DFT results

Task: estimate the LAK with a full core hole on r2SCAN geometries result for an O atom (neighbours Ga at 1.95 Å (which has 5 O), Zn at 1.98 Å (4 O), Zn at 2.10 Å (5 O), In at 2.37 Å (6 O)) in amorphous InGaZnO<sub>4</sub> cooled from the melt at 270 K/ps (defect-free, quenched sample 4, 1 eV broadening, energy scale calibrated to ZnO's measured peak) (remark: such values missed their lab check; a learned potential made the glass).
Answer: onset of the O K-edge absorption (where the cross-section reaches 0.25 Mb) 531.99 eV, centroid of the O K-edge absorption (over 528 to 548 eV) 538.10 eV, peak energy of the O K-edge absorption (1st of 3 peaks) 533.5 eV, peak energy of the O K-edge absorption (2nd of 3 peaks) 536.7 eV and peak energy of the O K-edge absorption (3rd of 3 peaks) 540.6 eV